With optB88-vdW, we obtain for rhombohedral CaHOF [No. 160] (+1.6% equibiaxial strain in (0001)) a computed band gap of 4.6 eV. Calculations on CaCuO2 [P4/mmm] (+0.75% uniaxial strain along [110]) with DFT-PBEsol yield a computed band gap of 0.0 eV. In experiments on unstrained CaCuO2 (P4/mmm), the band gap is 1.5 eV. With HISS, we obtain for rhombohedral TeS2 [No. 166] a computed band gap of 1.0 eV. Calculations on orthorhombic Tl2ICl [No. 38] (under biaxial strain of +1% in the (001) plane, other dimensions fixed) with RS-DDH yield a computed band gap of 2.6 eV. With DFT-HSE06, we obtain for orthorhombic In6P2As3Sb [No. 25] a computed band gap of 0.3 eV. With DFT-HSE06, we obtain for trigonal NaGaTe2 [No. 164] (at the lattice parameters of NaInTe2) a computed band gap of 0.6 eV. With DFT-HSE06, we obtain for tetragonal MgAg2GeSe4 [No. 121] (at the lattice parameters of MgAg2SnSe4) a computed band gap of 1.1 eV. Calculations on orthorhombic GaAl2P3 [No. 20] with evGW0@r2SCAN yield a computed band gap of 2.3 eV. With LDA (VWN), we obtain for tetragonal HfTi3Ga4Sb4 [No. 107] a computed band gap of 0.0 eV. With MS2, we obtain for hexagonal SrAuAs [No. 187] (at the lattice parameters of SrAuP) a computed band gap of 0.0 eV. With DFT-HSE06, we obtain for tetragonal Mg5Se2Te3 [No. 119] (ε_[001] = -1.6%, uniaxial) a computed band gap of 3.1 eV. With optB88-vdW, we obtain for monoclinic K2ScSbTe3S [No. 6] (ε_[001] = +2.4%, uniaxial) a computed band gap of 1.4 eV. With DFT-HSE06, we obtain for orthorhombic Sn2Cd3SSe4 [No. 44] (at the lattice parameters of Zn2Cd3SSe4) a computed band gap of 1.1 eV. Calculations on cubic Hf2IrCu [No. 225] (at the lattice parameters of Hf2FeCu) with r2SCAN+rVV10 yield a computed band gap of 0.0 eV. With DFT-HSE06, we obtain for rhombohedral SbAsN6 [No. 146] a computed band gap of 1.7 eV. With DFT-PBEsol, we obtain for TaNb5Si4 [P4/m] a computed band gap of 0.0 eV.